r²SCAN+rVV10 gives C30H24Cl2N8O2 [P-1] an electric field gradient (EFG) V_zz at oxygen nuclei of 19.6 ×10²¹ V/m², an EFG asymmetry parameter η at the O site of 0.23, an O quadrupolar coupling magnitude of 12.2 MHz, a highest-frequency O NQR line of 3.61 MHz, an electric field gradient (EFG) V_zz at chlorine nuclei of 34.7 ×10²¹ V/m² and an EFG asymmetry parameter η at the Cl site of 0.11.
r²SCAN+rVV10 predicts that Tl₃La₃ZrS₈ [R3̄m, No. 166] has an electric field gradient (EFG) V_zz at zirconium nuclei of 0.66 ×10²¹ V/m², an EFG asymmetry parameter η at the Zr site of 0.00, a Zr quadrupolar coupling magnitude of 2.82 MHz and a highest-frequency Zr NQR line of 0.846 MHz.
DFT (r2SCAN) predicts that Hf5Ge2Si2 [Cmce] has an electric field gradient (EFG) V_zz at germanium nuclei of 6.43 ×10²¹ V/m², an EFG asymmetry parameter η at the Ge site of 0.35, a Ge quadrupolar coupling magnitude of 30.5 MHz, a highest-frequency Ge NQR line of 5.03 MHz, an electric field gradient (EFG) V_zz at silicon nuclei of 2.41 ×10²¹ V/m² and an EFG asymmetry parameter η at the Si site of 0.10.
DFT (r2SCAN) predicts that La₂NiAg [P4/mmm, No. 123] has an electric field gradient (EFG) V_zz at lanthanum nuclei of -0.48 ×10²¹ V/m², an EFG asymmetry parameter η at the La site of 0.00, a La quadrupolar coupling magnitude of 2.40 MHz, a highest-frequency La NQR line of 0.513 MHz, an electric field gradient (EFG) V_zz at nickel nuclei of 0.49 ×10²¹ V/m² and an EFG asymmetry parameter η at the Ni site of 0.00.